DFT results

Task: estimate the r2SCAN+rVV10 result for a S substitutional on N in SrTaNO₂ [P4mm] (1/6 substitution).
Answer: substitution energy 0.4 eV

Task: estimate the DFT-LDA result for a Cu substitutional on Ni in YNiSi (yttrium nickel silicide) [I4₁md] (1/10 substitution) (remark: doubtful: it includes the strain energy of another functional's geometry).
Answer: substitution energy 0.4 eV

Task: estimate the mBEEF result for Cu substituting for Fe in TiNbFe4 [F-43m] (1 in 16) (remark: doubtful: it includes the strain energy of another functional's geometry).
Answer: substitution energy 0.5 eV

Task: estimate the r2SCAN+rVV10 result for S substituting for N (3-fold site) in W2N3 [P63/mmc] (1 in 24).
Answer: substitution energy -1.7 eV

Q: What does DFT (PBEsol) give for a Cl substitutional on O (6-fold site) in Ba₃SrNb₂O₉ (barium strontium niobium oxide) [P3̄m1] (1/18 substitution)?
A: The substitution energy is 3.0 eV.

Task: estimate the r2SCAN+SOC result for Pb substituting for Ga (site 2 of 2) in Rh4CuZnGa2 [P4/mmm] (1 in 8).
Answer: substitution energy 1.9 eV

Task: estimate the HSE06 hybrid DFT result for Se substituting for F in Cs3SO4F [P-43m] (1 in 4) (remark: doubtful: it includes the strain energy of another functional's geometry).
Answer: substitution energy 6.1 eV

Task: estimate the rVV10 result for Sb substituting for Sn (next to 3 S and 3 Se) in Sn3PtS4Se4 [Pm] (1 in 6).
Answer: substitution energy 0.9 eV

Task: estimate the PET-OMat-S (machine-learned potential) result for a Pb substitutional on In in Mg₂AuIn intermetallic [P4/mmm] (1/8 substitution).
Answer: substitution energy 0.1 eV

Q: What does DFT (PBEsol) give for an As substitutional on Ge in YZrGe (yttrium zirconium germanide) [I4/mmm] (1/10 substitution)?
A: The substitution energy is -0.9 eV.

Q: What does PET-OMat-S (machine-learned potential) give for a Bi substitutional on Ge (site 10 of 12) in ordered Sn₀.₂₅Ge₀.₇₅ [Cm] (1/36 substitution)?
A: The substitution energy is 0.6 eV.

Task: estimate the r2SCAN+D3(BJ) result for a Fe substitutional on Nb in TaNbMo₂S₈ (tantalum niobium molybdenum sulfide) [Pmm2] (1/4 substitution).
Answer: substitution energy 2.1 eV

Task: estimate the HSE06 hybrid DFT result for a Cd substitutional on Zn in Sc₄Zn intermetallic [I4/mmm] (1/5 substitution).
Answer: substitution energy 0.3 eV

Task: estimate the HSE06 hybrid DFT result for Sr substituting for Rh in TiRh3 [Pm-3m] (1 in 24).
Answer: substitution energy 4.0 eV

Q: What does r2SCAN meta-GGA give for a Ba substitutional on Cs in tetragonal caesium superoxide (1/8 substitution) (remark: doubtful)?
A: The substitution energy is -3.7 eV.

Task: estimate the DFT-LDA result for a S substitutional on Cl (site 2 of 3) in TiN₃Cl₃ [P1̄] (1/12 substitution) (remark: doubtful: it includes the strain energy of another functional's geometry).
Answer: substitution energy 2.8 eV